At the BEEF-vdW on rev-vdW-DF2 geometries level, an ordered monolayer of the phosphonic acid C18H39O3P (R-PO(OH)2 → RPO3H* + H*, R = octadecyl, H* on a surface anion) on bare tetragonal SrTiO3(001), TiO2-ended (3-molecule cell, 4.95 molecules/nm²) (remark: not checked against measurements) shows a reaction energy per molecule relative to the uncoated surface and gas-phase molecules (negative = favorable) of -2.95 eV.

At the rev-vdW-DF2 level, an ordered monolayer of the sulfonic acid C12H26O3S (R-SO3H → RSO3* + ½ H2, R = dodecyl) on clean Pt(111) single-crystal surface (1-molecule cell, 3.75 molecules/nm²) (remark: not checked against measurements) shows a reaction energy per molecule relative to the uncoated surface and gas-phase molecules (negative = favorable) of -1.40 eV, a reaction energy per unit area relative to the uncoated surface and gas-phase molecules (negative = favorable) of -5.3 eV/nm² and a Φ_bare of 5.99 eV.